Task: estimate the hybrid DFT (HSE06) result for the Cl-Al pair (Cl_C–Al_Si) in 4H-SiC (P6_3mc) (4H polytype, charge -1, spin 1/2, on the hexagonal site of C and the quasi-cubic site of Si, about C1 symmetry, nucleus: Si with 4 C at 1.88 to 1.90 Å and 1 Si at 2.63 Å, 2.63 Å from the atom with the most spin) (remark: the isotropic part lacks core polarization).
Answer: ²⁹Si principal hyperfine coupling constant (smallest in magnitude) -12.7 MHz, ²⁹Si A-tensor principal component of second-largest magnitude -12.9 MHz and largest-magnitude principal component of A(²⁹Si) -16.8 MHz